Calculated properties

Calculations on ordered CdS₀.₄Se₀.₂Te₀.₄ (#119) (+2.4% strain applied along the [001] axis) with SevenNet-l3i5 (machine-learned potential) yield an atomic volume of 30.9 Å^3/atom. Calculations on BaSnHf2O6 (P4/mmm) with MACE-MPA-0 (machine-learned potential) yield a modulus of rigidity (Hill average) of 77.31 GPa, an isotropic Young's modulus in the Voigt–Reuss–Hill (VRH) scheme of 201.0 GPa, a C11 of 305.7 GPa, a C12 of 99.68 GPa, a C13 of 95.29 GPa and a C33 of 314.6 GPa. With PBEsol, we obtain for ordered Zr₀.₂₅Hf₀.₇₅O₂ (#10) a density ρ of 8.398 g/cm^3, an average nearest-neighbor distance of 2.077 Å, a lattice constant a of 4.822 Å, a unit-cell parameter b of 3.209 Å, a c-axis lattice parameter of 9.645 Å and a conventional unit cell angle β of 90.06 degrees. Calculations on Pt3ZnO6 (Cmmm) with r²SCAN yield a formation energy from the elements of -0.87 eV per atom.